{"compound": "GdRuO4", "space_group": "No. 15", "method": "r2SCAN shifted to the HSE06 gap", "refractive index at 589 nm (at 55° from a)": 2.57, "refractive index at 589 nm (nearly perpendicular to the ac plane)": 2.65, "refractive index at 589 nm (at 18° from c)": 3.08}
{"compound": "Sr3Ca2Bi4", "space_group": "P21/c", "method": "r2SCAN+rVV10 shifted to the HSE06 gap", "refractive index at 589 nm (perpendicular to the bc plane)": 4.05, "refractive index at 589 nm (along c)": 4.22, "refractive index at 589 nm (along b)": 4.35}
{"compound": "BaCu2Te2", "space_group": "No. 70", "method": "r2SCAN+rVV10 shifted to the HSE06 gap", "refractive index at 589 nm (along a)": 3.83, "refractive index at 589 nm (along b)": 3.74, "refractive index at 589 nm (along c)": 4.28}
{"compound": "KAg2FeV2O8", "space_group": "No. 147", "method": "r2SCAN+U shifted to the HSE06 gap", "refractive index at 589 nm (across c)": 2.25, "refractive index at 589 nm (along c)": 2.30}
{"compound": "BaCa2PuCl8", "space_group": "No. 10", "method": "r2SCAN+rVV10 shifted to the HSE06 gap", "refractive index at 589 nm (along b)": 1.79, "refractive index at 589 nm (at 35° from a)": 1.79, "refractive index at 589 nm (at 34° from c)": 1.85}
{"compound": "TbErW2N6", "space_group": "No. 15", "method": "r2SCAN shifted to the HSE06 gap", "refractive index at 589 nm (at 29° from a)": 2.65, "refractive index at 589 nm (along b)": 2.70, "refractive index at 589 nm (at 50° from c)": 2.77}
{"compound": "RbMnIBr2", "space_group": "P21/m", "method": "r2SCAN+U+rVV10 shifted to the HSE06 gap", "refractive index at 589 nm (along c)": 1.84, "refractive index at 589 nm (along b)": 1.86, "refractive index at 589 nm (perpendicular to the bc plane)": 1.90}
{"compound": "C6H16MgO8", "space_group": "No. 14", "method": "r2SCAN+rVV10 shifted to the HSE06 gap", "refractive index at 589 nm (at 4° from a)": 1.53, "refractive index at 589 nm (along b)": 1.53, "refractive index at 589 nm (nearly perpendicular to the ab plane)": 1.56}
{"compound": "TlCuPS3", "space_group": "No. 14", "method": "r2SCAN shifted to the HSE06 gap with spin–orbit coupling", "refractive index at 589 nm (along b)": 2.68, "refractive index at 589 nm (at 56° from a)": 2.72, "refractive index at 589 nm (at 15° from c)": 2.83}
{"compound": "GaVO4", "space_group": "No. 63", "method": "r2SCAN shifted to the HSE06 gap", "refractive index at 589 nm (along a)": 2.08, "refractive index at 589 nm (along b)": 2.14, "refractive index at 589 nm (along c)": 2.16}
{"compound": "Rb2Tb2PuS6", "space_group": "No. 12", "method": "r2SCAN+rVV10 shifted to the HSE06 gap", "refractive index at 589 nm (nearly perpendicular to the ab plane)": 2.08, "refractive index at 589 nm (at 32° from a)": 2.34, "refractive index at 589 nm (at 33° from b)": 2.39}
{"compound": "Nd2(CN2)3", "space_group": "No. 12", "method": "r2SCAN shifted to the HSE06 gap", "refractive index at 589 nm (along b)": 1.81, "refractive index at 589 nm (at 3° from a)": 1.86, "refractive index at 589 nm (nearly perpendicular to the ab plane)": 2.63}
{"compound": "BiInSn2Se5", "space_group": "Cmc21", "method": "r2SCAN shifted to the HSE06 gap with spin–orbit coupling", "refractive index at 589 nm (along a)": 4.84, "refractive index at 589 nm (along b)": 4.34, "refractive index at 589 nm (along c)": 4.67}
{"compound": "C7H12O10SZn", "space_group": "No. 9", "method": "r2SCAN+rVV10 shifted to the HSE06 gap", "refractive index at 589 nm (at 20° from c)": 1.55, "refractive index at 589 nm (along b)": 1.80, "refractive index at 589 nm (at 25° from a)": 1.81}
{"compound": "Yb2Co(SO4)2(TeO3)2", "space_group": "No. 2", "method": "r2SCAN+U shifted to the HSE06 gap", "refractive index at 589 nm (at 25° from c)": 1.70, "refractive index at 589 nm (at 46° from b)": 1.78, "refractive index at 589 nm (nearly perpendicular to the bc plane)": 1.79}
{"compound": "La2Th5O13", "space_group": "No. 160", "method": "r2SCAN shifted to the HSE06 gap", "refractive index at 589 nm (across c)": 2.06, "refractive index at 589 nm (along c)": 2.07}
{"compound": "C12H8Br2O2S", "space_group": "No. 15", "method": "r2SCAN+rVV10 shifted to the HSE06 gap", "refractive index at 589 nm (along b)": 1.80, "refractive index at 589 nm (at 6° from c)": 1.88, "refractive index at 589 nm (nearly perpendicular to the bc plane)": 1.95}
{"compound": "C11H12N4O7S", "space_group": "P1", "method": "r2SCAN+rVV10 shifted to the HSE06 gap", "refractive index at 589 nm (at 39° from b)": 1.56, "refractive index at 589 nm (at 45° from a)": 2.05, "refractive index at 589 nm (at 31° from c)": 2.39}
{"compound": "C4H9B5La2O15", "space_group": "Cc", "method": "r2SCAN+rVV10 shifted to the HSE06 gap", "refractive index at 589 nm (at 32° from a)": 1.64, "refractive index at 589 nm (along b)": 1.65, "refractive index at 589 nm (at 33° from c)": 1.65}
{"compound": "Cu4O(SeO3)3", "space_group": "P-1", "method": "r2SCAN shifted to the HSE06 gap", "refractive index at 589 nm (at 49° from b)": 1.96, "refractive index at 589 nm (at 28° from a)": 1.99, "refractive index at 589 nm (at 31° from c)": 2.05}
{"compound": "CuCoZrS4", "space_group": "Imma", "method": "r2SCAN shifted to the HSE06 gap", "refractive index at 589 nm (along a)": 3.71, "refractive index at 589 nm (along b)": 3.58, "refractive index at 589 nm (along c)": 3.98}
{"compound": "Ba2OBr2", "space_group": "No. 72", "method": "r2SCAN+rVV10 shifted to the HSE06 gap", "refractive index at 589 nm (along a)": 1.83, "refractive index at 589 nm (along b)": 1.86, "refractive index at 589 nm (along c)": 1.85}
{"compound": "K2HgTeSe", "space_group": "No. 11", "method": "r2SCAN+rVV10 shifted to the HSE06 gap", "refractive index at 589 nm (at 29° from c)": 2.36, "refractive index at 589 nm (along b)": 2.80, "refractive index at 589 nm (at 37° from a)": 3.00}
{"compound": "AsI", "space_group": "C2/m", "method": "r2SCAN+rVV10 shifted to the HSE06 gap", "refractive index at 589 nm (at 7° from c)": 3.21, "refractive index at 589 nm (nearly perpendicular to the bc plane)": 3.79, "refractive index at 589 nm (along b)": 4.68}